First-principles data

Within CCSD(T) with measured sublimation enthalpies, the reaction Rh(CH2CHCH2)3(g) + 21/2 H2(g) → Rh(s) + 9 CH4(g) is found to have an enthalpy of reaction at 298 K of -9.60 eV. Within CCSD(T) with measured sublimation enthalpies, the reaction 2 MoOF4(g) + 2 NH3(g) → Mo(s) + MoO2F2(g) + N2(g) + 6 HF(g) is found to have an enthalpy of reaction at 298 K of 0.82 eV. Within CCSD(T) with measured sublimation enthalpies, the reaction Ir(C2H4)2(acac)(g) + 47/2 H2O2(g) → Ir(s) + 9 CO2(g) + 31 H2O(g) (acac: acetylacetonate) is found to have an enthalpy of reaction at 298 K of -78.97 eV. the net ALD reaction MoF$_{5}$(g) + 13/4 SiH$_{3}$Cl(g) → MoSi$_{2}$(s) + 13/4 HCl(g) + 13/4 H$_{2}$(g) + 5/4 SiF$_{4}$(g) was studied in ωB97M(2) with measured sublimation enthalpies and rev-vdW-DF2's formation energy of the solid (remark: the same calculation in ωB97M-V missed its lab check), where its enthalpy of reaction at 298 K equals -6.48 eV. Within CCSD(T) with measured sublimation enthalpies, the reaction Ru(C2H5)Cp(CO)2(g) + 7 NH3(g) → Ru(s) + 7 HCN(g) + 2 CO(g) + 12 H2(g) is found to have an enthalpy of reaction at 298 K of 12.85 eV. Within CCSD(T) with measured sublimation enthalpies and rev-vdW-DF2's formation energy of the solid, the reaction Ni(CO)4(g) + 2 SiH3N(CH3)2(g) → NiSi2(s) + 2 CH3NCH2(g) + 4 CO(g) + 4 H2(g) is found to have an enthalpy of reaction at 298 K of 2.97 eV. Within ωB97M(2) with measured sublimation enthalpies and rev-vdW-DF2's formation energy of the solid, the reaction Ni(iPr-dad)2(g) + 6 Al(CH3)2Cl(g) → NiAl3(s) + 3 Al(CH3)Cl2(g) + 6 CH3CCH(g) + 3/2 C2H2(g) + 4 HCN(g) + 14 H2(g) (iPr-dad: 1,4-diisopropyl-1,4-diazabutadiene) (remark: the same calculation in ωB97M-V missed its lab check) is found to have an enthalpy of reaction at 298 K of 22.19 eV. Within ωB97M-V with measured sublimation enthalpies and rev-vdW-DF2's formation energy of the solid, the reaction Al(CH3CH(CH2)CH3)3(g) + Co(Me-amd)2(g) → CoAl(s) + CH3CH(CH3)CH3(g) + 2 CH3C(CH2)CH3(g) + 1/4 CH3CCH(g) + 13/4 CH3CN(g) + 3/4 HCN(g) + 15/4 H2(g) (Me-amd: N,N'-dimethylacetamidinate) (remark: this method missed its lab check) is found to have an enthalpy of reaction at 298 K of 2.41 eV. the reaction NiCp2(g) + SiH3N(CH3)2(g) → NiSi(s) + 2 CpH(g) + CH3NCH2(g) + H2(g) was studied in ωB97M(2) with measured sublimation enthalpies and rev-vdW-DF2's formation energy of the solid (remark: the same calculation in ωB97M-V missed its lab check), where its enthalpy of reaction at 298 K equals 0.39 eV. the reaction Ta((CH3)3CN)(N(CH3)2)3(g) + 2 SiHCl3(g) → TaSi2(s) + CH3C(CH2)CH3(g) + 2 CH3NCH2(g) + 2 HCN(g) + 3/2 H2(g) + 6 HCl(g) was studied in ωB97M-V with measured sublimation enthalpies and rev-vdW-DF2's formation energy of the solid (remark: this method missed its lab check), where its enthalpy of reaction at 298 K equals 9.95 eV. Within ωB97M-V with measured sublimation enthalpies and rev-vdW-DF2's formation energy of the solid, the reaction TiCpCl3(g) + 10 SiHCl3(g) → TiSi2(s) + 7 SiCl4(g) + SiCl2(g) + 5/2 C2H4(g) + H2(g) + 3 HCl(g) (remark: this method missed its lab check) is found to have an enthalpy of reaction at 298 K of 3.71 eV. the reaction Ti(N(CH3)2)3Cp(g) + Al(CH3)3(g) → TiAl(s) + 15/4 C2H4(g) + 3 HCN(g) + 7/2 CH4(g) was studied in CCSD(T) with measured sublimation enthalpies and rev-vdW-DF2's formation energy of the solid, where its enthalpy of reaction at 298 K equals 4.79 eV. the reaction 2 Co(iPr-amd)2(g) + 9 Al(N(CH3)2)3(g) → Co2Al9(s) + 17 CH3CHCH2(g) + 35 HCN(g) + 93/2 H2(g) (iPr-amd: N,N'-diisopropylacetamidinate) was studied in ωB97M(2) with measured sublimation enthalpies and rev-vdW-DF2's formation energy of the solid (remark: the same calculation in ωB97M-V missed its lab check), where its enthalpy of reaction at 298 K equals 67.28 eV.